{"formula": "the reaction Zn(C2H5)2Cl* + RuCl3* → Ru(C2H5)Cl3* + Zn(C2H5)Cl* on Ru(0001)", "xc": "optB88-vdW//rev-vdW-DF2", "remark": "the same calculation in rev-vdW-DF2 missed its lab check; only an estimate, as no saddle converged; a reactant or product has no intact minimum", "E_TS − E_IS, with the reactants adsorbed separately as the initial state [eV]": 0.05}